First-principles data

Crystal; Case; Functional; Remark; Result
reaction Mo((CH3)3CN)2Cl2(g) + 1/2 CH3OH(g) → Mo(s) + 2 CH3C(CH3)NH(g) + C2H4(g) + 1/2 CO(g) + 2 HCl(g); -; ωB97M-V with measured sublimation enthalpies; this method missed its lab check; enthalpy of reaction at 298 K 2.00 eV
amorphous InGaZnO4 (cooled at 3 K/ps); "O atom (of a hydroxyl; neighbours Ga at 1.86 Å (which has 4 O), Zn at 1.95 Å (2 O); H at 0.993 Å; 0.99 Å from the defect) at interstitial H (charge -1; as a hydroxyl; nearest metals Ga at 2.4 Å, Zn at 2.5 Å, Ga at 2.5 Å, Zn at 2.7 Å and Zn at 2.8 Å)"; LAK ΔSCF on r2SCAN geometries; "a learned potential made the glass; it may ionize in a larger cell; metals trap two of the electrons, and in HSE06 such forms are almost never as stable as charge +1; includes a lasting rearrangement of the glass; without the cell's charged background, about 0.2 eV higher per unit of positive charge"; O 1s XPS binding energy shift vs. the mean over O atoms in the defect-free film 0.70 eV
the gas-phase dissociation GeCl3(NHtBu) → GeCl3 + NHtBu; -; ωB97M-V//ωB97X-D3(BJ); not checked against measurements; 0 K bond dissociation energy 3.38 eV
4H-SiC; substitutional cobalt impurity at the silicon site (Co_Si), 4H, hexagonal Si site, charge state +1; r2SCAN + T-matrix; "not checked against measurements; the defect's scattering is probably a little low; a weak resonance can come from the cell's size"; resonance frequency for phonon scattering 6.6 THz
low-k organosilicate glass (SiCOH) with a 1:1 CH3:Si ratio (Si22C22O33H66 supercell); one Ar atom, at the minimum-energy site of one simulation cell, centre 2.24 Å from the closest atom of the guest-free glass, closest contact Ar···H = 2.85 Å; PBE0-D3(BJ) on r2SCAN+rVV10 geometries; "not checked against measurements; the glass is a bond-switching model"; ΔE_sol (free gas → dissolved state, negative if exothermic) -0.16 eV
aqueous [Ce(C5H7O2)(H2O)7]²⁺; "tricapped trigonal prismatic, doublet, ligand bound by 2 carbonyl O; ligand, in any protonation state: acetylacetonate"; B3LYP-D4/C-PCM with no outer waters; -; "O-H bond distance (most positive H) 0.970 Å; vibrational zero-point energy 724.3 kJ/mol; CN of Ce 9"
amorphous SiO2 with 4.1 OH per nm²; "MoCl5 adsorbed on a full inhibitor layer of trimethoxy(propyl)silane (bound by Si(nPr)(OMe)3 + H* → SiC5H13O2* + CH4O; 2.8 per nm²), 1.45 nm² cell, gas at 10 Pa"; transition-state theory on rev-vdW-DF2//r2SCAN+rVV10; "not checked against measurements; one patch of a glass that a learned potential made; the slab has a lower form; with estimated vibrations"; lg θ_eq for molecular adsorption at 400 °C, with no reactions considered -10.0
gaseous OsS; name: osmium monosulfide; PBE0-D3(BJ)//ωB97X-D3(BJ); "not checked against measurements; a ground state's spin is unsure"; adiabatic IP 8.20 eV
In-doped layered hexagonal GaN (33.3% of cation sites, layers held flat); pinned to the wurtzite polymorph's (0001) surface mesh, biaxial in-plane strain of +1%, cation disorder from a single Ga32In16N48 SQS; r2SCAN; the same calculation in HSE06 missed its lab check; calculated band gap E_g (counting any defect levels) 1.46 eV
gaseous ZnH(NEtMe); name: (ethylmethylamido)hydridozinc; binary-encounter-Bethe (BEB) theory on Hartree-Fock orbitals with an ωB97M-V threshold; not checked against measurements; "maximum total electron-impact ionization cross section 13.7 Å²; energy of the electron-impact ionisation cross-section maximum 78 eV"
bare Ru(0001); Hf atom (bonded to 12 C) of intact adsorbed HfCp2Me2, coverage 0.99 per nm²; RPBE ΔSCF on r2SCAN+rVV10 geometries; "not checked against measurements; at best metastable, as a reacted form is lower; a charge-transfer final state, so the main line may lie higher; less sure for a transition metal in a compound"; core-level Hf 4f7/2 binding-energy shift (relative to Hf bonded to 12 C in gaseous HfCp2Me2, after adding the adsorbate-free surface's work function) -0.23 eV
Cu2O(100) with 5.6 bridging OH per 100 Å² (model for the native oxide on copper); reaction O-H* + MoF6 → O-MoF5* + HF, 1.43 nm² supercell, gas pressure 10 Pa; transition-state theory on rev-vdW-DF2//r2SCAN+rVV10; "not checked against measurements; a structure isn't fully relaxed"; "−k_B d ln k_des/d(1/T) of the gaseous product at 250 °C 0.44 eV; log10 of the desorption rate constant of the gaseous product in s⁻¹ at 250 °C 10.7"